Simulation summary

When a 2D slab of In₆TeS₃Se₂ (Cm) (1 layer) is calculated with r²SCAN+D3(BJ), the computed band gap is 1.83 eV. We ran WC on Sr₄Al₃In (Pm) and found that its computed band gap is 0.00 eV.